[rev-vdW-DF2//r2SCAN+rVV10] OH-terminated α-cristobalite SiO2(101) (4.9 single silanols/nm²), etch step (*O)3SiF + HF(g) + HF(g) → (*O)2SiF2 + *OH + HF(g) (HF breaking the Si-O back bond, with a second HF as the proton's relay), in-plane supercell area: 1.63 nm2 (remark: not checked against measurements; a better way to the gas may need less): desorption energy (E_des) of the gas-phase product = 0.35 eV